Simulation summary

Compound & System & Method & Remark & NQCC C_Q for ²H [MHz] & Electric-field-gradient (EFG) asymmetry η \\
\hline
low-density a-InGaZnO4 (ρ = 4.75 g/cm³) & H atom (of a hydroxyl; nearest O at 0.975 and 2.16 Å; its O has Ga at 1.93 Å (which has 4 O), Zn at 2.18 Å (4 O)) at interstitial H (charge +1; as a hydroxyl; nearest metals Ga at 2.4 Å, Zn at 2.5 Å, Zn at 2.7 Å, Zn at 2.7 Å and Zn at 3.2 Å) & LAK on r2SCAN geometries & such values missed their lab check, which had only other elements; a learned potential made the glass & 0.269 & 0.05 \\